* Al3GaP2Sb2 (C2): GGA-PBEsol bulk modulus K 68 GPa
* BaSr2As2 (P-3m1): LDA bulk modulus K 28 GPa